Q: What does r2SCAN with semicore states give for a Ga atom (bonded to 4 O at 1.82 to 1.88 Å) in amorphous InGaZnO4 (cooled at 3 K/ps) (defect-free, quenched sample 4) (remark: such values missed their lab check; a learned potential made the glass)?
A: The quadrupole coupling C_Q of ⁷¹Ga is -16.0 MHz.

Q: What does optB88-vdW//rev-vdW-DF2 give for the reaction RhH(PF3)4(g) + 1/2 Si2H6(g) → RhSi(s) + 4 PF3(g) + 2 H2(g) (remark: this method missed its lab check, putting depositions too far uphill)?
A: The electronic reaction energy is 0.15 eV, the reaction free energy with each gas at 1 bar (200 °C) is -3.16 eV, the reaction free energy with each gas at 1 bar (300 °C) is -3.77 eV and the reaction free energy with each gas at 1 bar (400 °C) is -4.38 eV.

Task: estimate the DD-PBE0 result for an O vacancy filled by one H in amorphous In-Ga-Zn oxide, In:Ga:Zn atomic ratio 2:1:3 (E_F at the conduction band edge, referenced to half the total energies of O2 and H2) (remark: a learned potential made the glass; not checked against measurements).
Answer: standard deviation over sites of the formation energy (charge +1) 0.40 eV

Task: estimate the ωB97M-V/SMD//B3LYP-D4 with no outer waters result for the binding of F⁻ to [LaF3(H2O)5] in water to give [LaF4(H2O)3]⁻ and 2 H2O (remark: this method missed its lab check; the method's mean absolute error on like measurements is 8.1 log units).
Answer: log10 of the binding constant at 25 °C 11.2 and standard Gibbs energy of reaction at 25 °C -64.2 kJ/mol

Task: estimate the DFT-r2SCAN result for an O atom (bonded to 1 In and 2 Ga; 2.41 Å from the defect) at interstitial H (charge +1; as a hydroxyl; nearest metals Ga at 2.5 Å, In at 2.7 Å, Ga at 2.8 Å, In at 3.1 Å and Ga at 3.2 Å) in a-In–Ga–Zn–O with cation ratio In:Ga:Zn = 1:4:1 (remark: not checked against measurements; a learned potential made the glass; without the cell's charged background, about 0.2 eV higher per unit of positive charge; with the core hole its sign may differ).
Answer: initial-state O 1s binding-energy shift (relative to its element's mean in the defect-free film) -0.01 eV and initial-state O 1s binding-energy shift (relative to the same atom without the defect) 0.23 eV

Q: What does RPBE give for Cu2Sc [I4/mmm]?
A: The lattice constant a is 3.348 Å and the lattice constant c is 8.4732 Å.

Q: What does r2SCAN ΔSCF on HSE06 geometries give for a Si atom (bonded to 3 O at 1.64 to 1.65 Å and 1 Si at 2.53 Å; 1.3 Å from the defect's centre; 5.8 Å into the amorphous SiO2 from the interface at the C face (000-1) of 4H-SiC) at an O vacancy (charge 0; 5.4 Å into the amorphous SiO2 from the interface at the Si face (0001) of 4H-SiC) in a stack of nitrogen-containing SiO2 on the ±(0001) surfaces of 4H-SiC (remark: atoms' shifts narrowly missed their lab check; one small model of the interface; the frozen core made Si's shifts 12% too large in test molecules)?
A: The core-level Si 2p binding-energy shift (relative to the same atom without the defect) is -0.67 eV.

Q: What does DFT (LDA) give for La-doped wurtzite GaN with La on 8.33% of cation sites ((0001) thin film under +1% biaxial strain, one quasirandom Ga44La4N48 supercell, monodomain state) (remark: the same calculation in r2SCAN+rVV10 missed its lab check)?
A: The piezoelectric constant d33,f of a clamped film (along its normal) is 3.42 pm/V.

Task: estimate the HSE06-D3(BJ)//r2SCAN+rVV10 result for trimethoxy(propyl)silane adsorbed on a-Ta2O5 with a surface OH coverage of 4.7 per nm² (1.27 nm² supercell) (remark: not checked against measurements; one patch of a glass that a learned potential made; the slab has a lower form).
Answer: molecular adsorption energy (negative if bound) -1.70 eV

Q: What does scalar-relativistic r2SCAN give for an isolated neutral Ge–Sr atom pair (Sr → Ge (at rest), vs. E_lab, classical scattering on the repulsive part of V(r), lowest state found) (remark: not checked against measurements)?
A: The nuclear stopping cross section (at 221 eV) is 483 eV Å², the nuclear stopping cross section (at 662 eV) is 873 eV Å², the nuclear stopping cross section (at 2206 eV) is 1570 eV Å² and the nuclear stopping cross section (at 6619 eV) is 2480 eV Å².

Q: What does r2SCAN+rVV10//rev-vdW-DF2 give for the reaction Al(CH3)ClI* → AlClI* + CH3* on Al-terminated θ-CuAl2(001) (remark: the same calculation in rev-vdW-DF2 missed its lab check)?
A: The activation barrier from the adsorbed reactant is 0.59 eV and the energy of the transition state relative to the gas-phase reactant is -1.21 eV.

Q: What does ωB97X-D3(BJ) give for gaseous Hf(NH2) (name: amidohafnium)?
A: The harmonic wavenumber (mode 1 of 6 in ascending order) is 388 cm-1, the harmonic wavenumber (mode 2 of 6 in ascending order) is 437 cm-1, the harmonic wavenumber (mode 3 of 6 in ascending order) is 637 cm-1, the harmonic wavenumber (mode 4 of 6 in ascending order) is 1521 cm-1, the harmonic wavenumber (mode 5 of 6 in ascending order) is 3542 cm-1 and the harmonic wavenumber (mode 6 of 6 in ascending order) is 3638 cm-1.

Task: estimate the transition-state theory on optB88-vdW//r2SCAN+rVV10 result for HfCl4 adsorbed on a full inhibitor layer of acetylacetone (enol) (bound by Hacac → C5H7O2* + ½ H2; 2.5 per nm²), less one molecule per cell, on bare Ru(0001) (1.57 nm² cell) (remark: not checked against measurements; with estimated vibrations).
Answer: Arrhenius activation energy of molecular desorption (250 °C) 1.43 eV, log10 of the rate constant of molecular desorption in s⁻¹ (150 °C) 0.5, log10 of the rate constant of molecular desorption in s⁻¹ (250 °C) 3.8 and log10 of the rate constant of molecular desorption in s⁻¹ (350 °C) 6.0

Task: estimate the r2SCAN ΔSCF on r2SCAN+rVV10 geometries result for a surface Al atom (bonded to F and 3 O; 1.6 Å below the adsorbate-free surface's top heavy atom) beside intact adsorbed HCl on amorphous Al2O3 bearing 7.2 fluorine atoms per square nanometer (coverage 0.90 × 10¹⁴ cm⁻²) (remark: its lab check passed, but had no case like this; one small patch, and a learned potential made the glass; the surface is metastable, as it has a lower form; its calibration, in a metal, may not carry over; a bond of the surface opens).
Answer: core-level Al 2p3/2 binding energy (from the vacuum level of the adsorbate-free surface, calibrated to one measured line) 81.02 eV

Task: estimate the transition-state theory on r2SCAN+rVV10 result for the reaction SiCl4 → SiCl3* + Cl* (dissociative adsorption) on clean Mo(110) (1.12 nm² surface cell) (remark: this method missed its lab check on barriers).
Answer: log10 of the rate constant of crossing the barrier in s⁻¹ (from the adsorbed state, 100 °C) 11.6, log10 of the rate constant of crossing the barrier in s⁻¹ (from the adsorbed state, 200 °C) 11.8, log10 of the rate constant of crossing the barrier in s⁻¹ (from the adsorbed state, 300 °C) 11.9 and log10 of the rate constant of crossing the barrier in s⁻¹ (from the adsorbed state, 400 °C) 12.0

Task: estimate the r2SCAN-D4//ωB97X-D3(BJ) result for gaseous ZrFCl3 (name: trichlorofluorozirconium) (remark: not checked against measurements).
Answer: adiabatic ionization energy 11.14 eV, vertical electron affinity 0.57 eV, adiabatic electron affinity 1.32 eV and anion vertical detachment energy 2.09 eV

Task: estimate the BEEF-vdW on rescaled rev-vdW-DF2 geometries result for the Al-terminated Al3Ta(110) slab with one W atom substituted for Al in its uppermost atomic plane (remark: the same calculation in rev-vdW-DF2 missed its lab check on pure metals).
Answer: substitution energy (W taken from solid W, Al returned to solid Al) 2.61 eV and segregation energy (from the like site 5.3 Å deep, negative if this site is favored) 0.79 eV

Q: What does DFT (LDA) give for the polar Pca2₁ phase of Hf0.5Zr0.5O2 doped with N on 3.12% of anion sites and compensated by vacancies on 1.56% of O sites ((001) film, 0% biaxial strain, Hf16Zr16O61N2 SQS cell, single domain, axis 1 = long axis, axis 3 ∥ P (fluorite reference)) (remark: not checked against measurements)?
A: The piezoelectric constant d33,f of a clamped film (along its normal) is -3.14 pm/V.

Q: What does RPBE//rev-vdW-DF2 give for the decomposition of surface-bound CH2CH2OH to surface-bound CH2CHOH and hydrogen adatom on Pt(111) (remark: not checked against measurements)?
A: The reaction energy (each species adsorbed separately) is -0.28 eV.

Q: What does PBEsol + Boltzmann transport with a constant relaxation time give for eta-phase (Ni2Nb3Si) (r2SCAN-relaxed structure) (remark: the same calculation in r2SCAN missed its lab check on Hall coefficients for a constant mean free path; may not be converged)?
A: The ordinary weak-field Hall coefficient at 295 K (negative if electron-like) is -1.68 ×10⁻¹⁰ m³/C.

Task: estimate the PBE0-D3(BJ)//ωB97X-D3(BJ) result for gaseous Si(OH)3 (name: trihydroxosilicon) (remark: not checked against measurements).
Answer: vertical ionization energy 8.28 eV, adiabatic ionization energy 6.81 eV, vertical electron affinity 0.55 eV, adiabatic electron affinity 1.20 eV and anion vertical detachment energy 2.05 eV

Task: estimate the HISS + transition-state theory with r2SCAN prefactors result for H interstitial in amorphous In-Ga-Zn-O (In:Ga:Zn = 1:3:6) (N = 154 atoms, sample 6) (remark: a learned potential made the glass; the activation energy is too high, to judge by measurements).
Answer: activation energy of the defect's diffusivity (charge +1, 100 to 400 °C) 1.07 eV and log10 of the diffusivity's Arrhenius prefactor in cm²/s (charge +1, 100 to 400 °C) -0.9

Task: estimate the LC-ωPBE-D3(BJ)/SMD//B3LYP-D4 result for the Si(OSiH3)3-CH3 + H2O2 reaction in water (Si–C bond oxidation, low-k OSG cluster model) (3 more waters included explicitly, 1 mol dm⁻³ etchant, oxidation proceeds stepwise) (remark: this method missed its lab check; in ωB97M-V/SMD it lies below a neighboring minimum, so is no barrier from that side).
Answer: Gibbs energy of the first transition state relative to the separated reactants (Si-O forms and 2 H transfers, 25 °C) 105.2 kJ/mol

Task: estimate the ωB97X-D3(BJ) result for the gas-phase oxidative addition Ru(CO)3 + H2 → RuH2(CO)3.
Answer: Hirshfeld charge on the Ru in the product 0.21 e